DFT results

PBEsol predicts that the (1 0 1) surface of GaPtZr<sub>4</sub> (P4/mcc, tetragonal) (thickness t = 4.2 Å) has a surface energy per unit area of 1.9 J/m2.
MACE-MPA-0 (machine-learned potential) gives the (1 0 0) surface of NiPRh (P4/nmm, tetragonal) (thickness t = 6.9 Å) a surface energy per unit area of 1.6 J/m2.
HSE06 gives the (0 1 0) surface of NbPtSi (Pnma, orthorhombic) (thickness t = 3.8 Å) (remark: doubtful: it includes the strain energy of another functional's geometry) a surface energy per unit area of 2.4 J/m2.
r2SCAN predicts that the (0 0 1) surface of CoS<sub>4</sub>Ti<sub>2</sub> (C2/m, monoclinic) (thickness t = 10.2 Å) has a surface energy per unit area of 1.7 J/m2.
LDA gives the (1 0 1) surface of As<sub>3</sub>Ca<sub>4</sub>La<sub>2</sub>O<sub>2</sub> (I4/mmm, tetragonal) (thickness t = 8.9 Å) (remark: doubtful: it includes the strain energy of another functional's geometry) a surface energy per unit area of 1.0 J/m2.
PBEsol gives the (1 1 1) surface of L12 Pd<sub>3</sub>Pu (Pm-3m, cubic) (thickness t = 7.0 Å) a surface energy per unit area of 1.6 J/m2.
GAM predicts that the (10-10) surface of Ge<sub>2</sub>PtTi<sub>6</sub> (P-62m, hexagonal) (thickness t = 18.6 Å) (remark: doubtful: it includes the strain energy of another functional's geometry) has a surface energy per unit area of 2.4 J/m2.
r2SCAN gives the (0 0 1) surface of ordered Mg<sub>0.5</sub>Zn<sub>0.5</sub>O (I4<sub>1</sub>/amd, tetragonal) (thickness t = 6.4 Å) a surface energy per unit area of 0.9 J/m2.